Task: estimate the r2SCAN+rVV10 result for monoclinic Se15Br2Cl2 [No. 5].
Answer: formation energy -0.06 eV/atom

Q: What does GGA-PBE give for PbCuF7 [Imma]?
A: The formation energy is -1.60 eV/atom.

Q: What does r2SCAN+rVV10 give for Li2SrAs [P4/nmm]?
A: The formation energy is -0.84 eV/atom.

Task: estimate the r²SCAN result for tetragonal AlCuNi4Mn2 [No. 139].
Answer: formation energy -0.30 eV/atom

Task: estimate the r²SCAN result for trigonal SnPbAs2 [No. 156].
Answer: formation energy -0.07 eV/atom

Q: What does HSEsol give for Mg2C3 [Pnnm]?
A: The formation energy is 0.17 eV/atom.
In experiments on it, the formation enthalpy is 79.5 kJ/mol (298 K).

Task: estimate the r²SCAN result for Sr3MgHfO6 [R-3c].
Answer: formation energy -3.19 eV/atom

Task: estimate the r2SCANh result for hexagonal NbLi2KO4 [No. 185].
Answer: formation energy -2.50 eV/atom

Q: What does r²SCAN give for hexagonal UCaF6 [No. 187]?
A: The formation energy is -4.05 eV/atom.

Q: What does HSEsol give for Li5InTe4 [I-4]?
A: The formation energy is -0.92 eV/atom.

Task: estimate the optB86b-vdW result for tetragonal ordered Cs0.5Li0.5Cl [No. 129].
Answer: formation energy -2.12 eV/atom

Task: estimate the HSEsol result for rhombohedral SnCuLiBr6 [No. 146].
Answer: formation energy -0.84 eV/atom

Task: estimate the HSE result for perovskite TcCaO3.
Answer: formation energy -2.29 eV/atom

Q: What does GGA-PBE give for tetragonal Pt8Ti [No. 139]?
A: The formation energy is -0.45 eV/atom.

Q: What does r2SCAN+U give for monoclinic FeSrF6 [No. 12]?
A: The formation energy is -2.95 eV/atom.

Task: estimate the r²SCAN result for tetragonal Mo2ErO7 [No. 139].
Answer: formation energy -2.48 eV/atom